Computed values

* P2WO8 [P-3m1]: rVV10 Voigt–Reuss–Hill shear modulus 59.56 GPa, polycrystalline Young's modulus (Hill) 143.1 GPa, C11 260.9 GPa, C12 87.88 GPa, C13 38.84 GPa
* Sr3MgIn [Cmcm, No. 63]: SevenNet-l3i5 (machine-learned potential) Voigt–Reuss–Hill shear modulus 10.32 GPa, polycrystalline Young's modulus (Hill) 26.23 GPa, isotropic Poisson ratio (VRH) 0.271, longitudinal sound velocity vl (polycrystalline) 3.078 km s⁻¹, vt (polycrystal) 1.726 km s⁻¹, ΘD (elastic) 169.3 K
* Nb5Pd2 [I4/mmm, No. 139]: PET-OMat-S (machine-learned potential) Voigt–Reuss–Hill shear modulus 30.24 GPa, polycrystalline Young's modulus (Hill) 85.72 GPa, C11 224.6 GPa, C12 165.8 GPa, C13 134.8 GPa, C33 241.1 GPa
* Sr3In4Ga2 [C2/m, No. 12]: MACE-MPA-0 (machine-learned potential) Voigt–Reuss–Hill shear modulus 19.73 GPa, polycrystalline Young's modulus (Hill) 49.01 GPa, isotropic Poisson ratio (VRH) 0.242, longitudinal sound velocity vl (polycrystalline) 3.267 km s⁻¹, vt (polycrystal) 1.907 km s⁻¹, ΘD (elastic) 204.3 K
* CsCuZnSe2 [Cmme, No. 67]: PET-OMAD-S (machine-learned potential) Voigt–Reuss–Hill shear modulus 11.06 GPa, polycrystalline Young's modulus (Hill) 28.73 GPa, isotropic Poisson ratio (VRH) 0.299
* CsRbMgCrH6 [P3m1, No. 156]: PBEsol Voigt–Reuss–Hill shear modulus 11.55 GPa, polycrystalline Young's modulus (Hill) 28.96 GPa, maximum zone-centre vibrational frequency of the computational cell 1430 cm^-1, excess enthalpy over a mechanical mixture of P-3m1 Cs2MgCrH6 and P-3m1 Rb2MgCrH6 1.560 meV atom⁻¹, isotropic Poisson ratio (VRH) 0.254, longitudinal sound velocity vl (polycrystalline) 3.385 km s⁻¹
* La5Ta2O12 [C2/m, No. 12]: MACE-MPA-0 (machine-learned potential) Voigt–Reuss–Hill shear modulus 47.35 GPa, polycrystalline Young's modulus (Hill) 125.8 GPa, maximum zone-centre vibrational frequency of the computational cell 622.9 cm^-1, isotropic Poisson ratio (VRH) 0.328, longitudinal sound velocity vl (polycrystalline) 5.169 km s⁻¹, vt (polycrystal) 2.615 km s⁻¹
* InGa3AsSb3 [Cm, No. 8]: PET-MAD-S 1.6 (machine-learned potential) Voigt–Reuss–Hill shear modulus 24.94 GPa, polycrystalline Young's modulus (Hill) 63.13 GPa, isotropic Poisson ratio (VRH) 0.265, longitudinal sound velocity vl (polycrystalline) 3.406 km s⁻¹, vt (polycrystal) 1.925 km s⁻¹, ΘD (elastic) 222.3 K
* WMoS2Te2 [Pm, No. 6]: PET-OMat-S+D3(BJ) (machine-learned potential) Voigt–Reuss–Hill shear modulus 41.69 GPa, polycrystalline Young's modulus (Hill) 103.7 GPa, isotropic Poisson ratio (VRH) 0.244
* RbKAuAs [Ama2, No. 40]: PBEsol Voigt–Reuss–Hill shear modulus 9.27 GPa, polycrystalline Young's modulus (Hill) 24.29 GPa, isotropic Poisson ratio (VRH) 0.310, longitudinal sound velocity vl (polycrystalline) 2.491 km s⁻¹, vt (polycrystal) 1.307 km s⁻¹
* Pd3Ni3GeSi2 [P-62m, No. 189]: PET-OMat-S (machine-learned potential) Voigt–Reuss–Hill shear modulus 53.06 GPa, polycrystalline Young's modulus (Hill) 144.4 GPa, C11 248.1 GPa, C12 132.4 GPa, C13 157.2 GPa, C33 183.6 GPa
* ordered Hg0.5Zn0.5Se [I-42d, No. 122]: PBEsol Voigt–Reuss–Hill shear modulus 20.51 GPa, polycrystalline Young's modulus (Hill) 55.02 GPa, C11 74.72 GPa, C12 50.23 GPa, C13 49.59 GPa, C33 72.27 GPa